compound	symmetry	functional	remark	E_mix (ref. In5P4Sb and Al5P4Sb, both I-4) [meV atom⁻¹]
triclinic AlIn4P4Sb	P1	SCAN	doubtful: it includes the strain energy of another functional's geometry	2.133